{"compound": "scandium vanadium tungsten nitride Sc6V7W2N5", "space_group": "P4/nmm", "method": "r2SCAN", "density [g/cm³]": 6.72, "energy above competing phases [meV/atom]": 53, "cohesive energy [eV/atom]": 5.90, "states at Fermi level [per eV per atom]": 0.57}
{"compound": "SrSc34O6N29", "space_group": "I4/m", "method": "r2SCAN", "density [g/cm³]": 4.39, "energy above competing phases [meV/atom]": 26, "cohesive energy [eV/atom]": 6.59, "states at Fermi level [per eV per atom]": 0.14}